MgO10V4 in P-1, at T = 600 K | r2SCAN+U | lattice thermal conductivity within one 100 nm grain (a): 3.0 W/(m K) | lattice thermal conductivity within one 100 nm grain (b): 3.8 W/(m K) | lattice thermal conductivity within one 100 nm grain (c): 3.6 W/(m K)